formula, symmetry, functional, remark, calculated band gap [eV]
orthorhombic CaAuScS₃, "Cmcm, orthorhombic", hybrid DFT (HSE06), -, 2.48
trigonal Rb₃OsBr₂F₆, "P3̄m1, trigonal", hybrid DFT (HSE06), -, 2.82
trigonal CsLiSeO₄, "P31c, trigonal", DFT (r2SCAN), -, 4.89
triclinic NiV₂O₄(SeO₃)₂, "P1̄, triclinic", r2SCAN+U, -, 2.30
tetragonal KCeCu₂F₈, "I422, tetragonal", hybrid DFT (HSE06), -, 1.91
BaPtOsO6, P312, DFT (r2SCAN), -, 0.00
trigonal ErLuAg₂O₄, "P3̄m1, trigonal", DFT (r2SCAN), 4f levels left out, 2.63
orthorhombic LiCaPaS₄, "Imma, orthorhombic", hybrid DFT (HSE06), -, 2.81
Cs2AgScBr6, Fm-3m, hybrid DFT (HSE06), -, 4.13
GdYB8, Cmmm, DFT (r2SCAN), -, 0.00
tetragonal SrMgAgSi₂, "I4̄m2, tetragonal", DFT (r2SCAN), -, 0.00
La3PuO4Cl4, Pmm2, r2SCAN+U, -, 1.55